First-principles data

[DFT-PBE] MgZnSe2 (space group No. 156), (11-20) surface, 6.2 Å film: CBM depth below vacuum = 3.5 eV
[DFT-PBEsol] NbVO5 (space group No. 8), (010) surface, 5.5 Å film: CBM depth below vacuum = 4.8 eV
[DFT-PBE] alpha-GeTe, (11-20) surface, 8.5 Å film: CBM depth below vacuum = 4.1 eV [experiment: GeTe (R3m): electron affinity 4.2 eV (2e+20 carriers per cm³, from Al-Al2O3-GeTe junction, tunnelling)]
[HSEsol] zinc-blende SiGe (space group No. 216), (110) surface, 7.9 Å film, hydrogen-capped: CBM depth below vacuum = 3.2 eV
[rSCAN] rock-salt SnTe (space group Fm-3m), (001) surface, 6.3 Å film: CBM depth below vacuum = 3.2 eV [experiment: SnTe (Fm-3m): electron affinity 4.2 eV (8e+20 carriers per cm³, from Al-Al2O3-SnTe junction, tunnelling)]
[HSE06@PBE] BiSbTe3 (space group No. 160), 2D sheet, 2 layers (remark: doubtful): CBM depth below vacuum = 4.2 eV
[rev-vdW-DF2] Pt3S2Se4, 2D sheet: CBM depth below vacuum = 4.4 eV
[MS2] GaPO4 (space group No. 82), (100) surface, 7.5 Å film: CBM depth below vacuum = 5.3 eV